| crystal | symmetry | case | functional | remark | result |
|---|---|---|---|---|---|
| InAl5P3As3 | P3m1 | neutral P vacancy (site 2 of 3), 36-atom cell | r2SCAN meta-GGA | - | average outward relaxation of the first-neighbor shell around the defect 0.197 Å; largest displacement magnitude among host-lattice atoms 0.207 Å |
| AlBa2 | No. 139 | zinc atom occupying an aluminum lattice site (Zn_{Al}), 1 in every 9 substituted | DFT (PBEsol) | doubtful | substitution energy E_sub -0.17 eV |
| ordered Mg0.125Cd0.75Zn0.125Se | No. 111 | tellurium atom occupying a selenium lattice site (Te_{Se}) (next to 3 Cd and 1 Mg), 1 in every 16 substituted | rev-vdW-DF2 | doubtful: it includes the strain energy of another functional's geometry | substitution energy E_sub 0.57 eV |
| MnSn2O2Cl2 | C2/m | sheet, 1 layer | HSE06 hybrid DFT | not the ground state | electron affinity χ 3.13 eV |
| TiAl2 | I41/amd | Sn substituting for Ti, 1 in 8 | MS-PBEl | doubtful: it includes the strain energy of another functional's geometry | substitution energy E_sub 2.34 eV |
| AgAu3 | No. 139 | (1 0 0) slab, thickness t = 6.1 Å | mBEEF | doubtful | workfunction 5.00 eV |
| AlLa2Si | No. 26 | (0 1 0) slab, thickness t = 18.2 Å | PET-OMAD-S (machine-learned potential) | - | surface energy 0.81 J m⁻² |
| Mo6VNb | No. 123 | rhenium atom occupying a molybdenum lattice site (Re_{Mo}) (site 2 of 3), 1 in every 24 substituted | r2SCAN+SOC | - | average DOS within approximately ±0.4 eV of the Fermi level 0.497 states/eV per atom |